We ran DFT (r2SCAN) on Sr3Ge2N2 (P21/m, monoclinic) and found that its states at the Fermi level is 0.15 per eV per atom. When Y2Ni2Ga (Cmmm, orthorhombic) is calculated with DFT (r2SCAN), the bulk modulus is 90 GPa. When Pt3Sb (I4/mmm, tetragonal) is calculated with DFT (r2SCAN), the resistivity times mean free path along worst axis is 168 ×10⁻¹⁶ Ω m². We ran DFT (r2SCAN) on CuInSnS4 (Imma, orthorhombic) and found that its electron effective mass is 0.43 electron masses. When C18H4CuF10N2O4 (P-1) is calculated with hybrid DFT (HSE06), the theoretical band gap is 3.36 eV. When Ba2TeSe2 (I4/mmm, tetragonal) is calculated with r²SCAN+rVV10, the theoretical least direct gap slope with log volume is 1.23 eV and the hydrostatic bulk modulus is 33.8 GPa. When Bi4V2O11 (C2, monoclinic) is calculated with DFT (r2SCAN), the theoretical band gap is 1.82 eV. We ran r²SCAN+rVV10 on RbBaCuCl4 (P21/m, monoclinic) and found that its nearest neighbours (Cu–Cl) is 2.25 Å, its nearest neighbours (Ba–Cl) is 3.06 Å and its nearest neighbours (Rb–Cl) is 3.30 Å. We ran r²SCAN+rVV10 on Rb4PbBr6 (R-3c) and found that its mean Bader basin volume (Rb) is 29.0 Å³, its mean Bader basin volume (Pb) is 24.3 Å³ and its mean Bader basin volume (Br) is 42.9 Å³. When Ba4FeIr2O10 (Cmc21, orthorhombic) is calculated with hybrid DFT (HSE06), the theoretical band gap is 0.58 eV. When C10H8N4S (P3221, trigonal) is calculated with r²SCAN+rVV10, the hole mass (in the ab plane) is 22 m_e and the hole mass (along c) is 27 m_e. When Mg4RhPtSi2 (P-6m2, hexagonal) is calculated with DFT (r2SCAN), the shear modulus is 69.8 GPa, the Young's modulus is 171 GPa, the Poisson ratio is 0.23, the density is 5.59 g/cm³, the hydrostatic bulk modulus is 98.2 GPa and the universal anisotropy index is 0.28. When RbCuPuCl5 (C2/c) is calculated with r²SCAN+rVV10, the site moments (Cu) is -0.04 μB and the site moments (Pu) is 4.74 μB. We ran DFT (r2SCAN) on ZnGe(SO4)3 (R3c, rhombohedral) and found that its quadrupole coupling size (Ge) is 4.46 MHz, its highest NQR line (Ge) is 0.743 MHz, its field gradient Vzz (S) is -4.32 ×10²¹ V/m², its field gradient's asymmetry (S) is 0.32, its quadrupole coupling size (S) is 7.25 MHz and its highest NQR line (S) is 3.69 MHz. We ran r²SCAN+rVV10 on Np-237 Mossbauer data on NaPaNpSe4 (Imma, orthorhombic) and found that its isomer shift against NpAl2 (Np) is 22 mm/s. When V2MoSe2S4 (P3m1, trigonal) is calculated with r²SCAN+rVV10, the mean Bader basin volume (V) is 9.0 Å³, the mean Bader basin volume (Mo) is 13.4 Å³, the mean Bader basin volume (Se) is 24.3 Å³ and the mean Bader basin volume (S) is 23.3 Å³. When MgZn2Mn3O8 (P1, triclinic) is calculated with r²SCAN+U, the hole mass (along [01−1]) is 1.2 m_e, the hole mass (at 10° from [011]) is 13 m_e and the hole mass (at 10° from the normal to the bc plane) is 37 m_e. When CdS2O7 (P21/c, monoclinic) is calculated with DFT (r2SCAN), the formation energy is -1.42 eV per atom. We ran DFT (r2SCAN) on Sr2PdHfO6 (Fm-3m, cubic) and found that its bulk modulus is 176 GPa. We ran DFT (r2SCAN) on Ca2PdScO6 (P21/c) and found that its elastic constant (C46) is 0.6 GPa. When Ni2PdSn4 (R-3m, rhombohedral) is calculated with DFT (r2SCAN), the colour CIELAB (L*) is 81, the colour CIELAB (a*) is -1, the colour CIELAB (b*) is -3 and the colour CIELAB (C*) is 3. We ran DFT (r2SCAN) on La2Al3Ge4 (Cmce) and found that its field gradient Vzz (La) is -1.83 ×10²¹ V/m², its field gradient's asymmetry (La) is 0.22, its quadrupole coupling size (La) is 9.10 MHz and its highest NQR line (La) is 1.94 MHz. When TaNbC (C2/m, monoclinic) is calculated with DFT (r2SCAN), the unscreened plasma energy of free electrons is 3.41 eV, the least unscreened plasma energy over polarisations is 3.27 eV, the lowest plasmon is 22.17 eV, the sunlight absorbed by an opaque piece is 46 %, the daylight through a 10 nm film is 22 % and the width of hyperbolic range is 0.00 eV. We ran r²SCAN+rVV10 on Ca2SnSe4 (Pnma) and found that its shear modulus is 15.0 GPa, its Young's modulus is 39.7 GPa, its Poisson ratio is 0.32, its density is 4.07 g/cm³, its hydrostatic bulk modulus is 36.7 GPa and its universal anisotropy index is 0.35.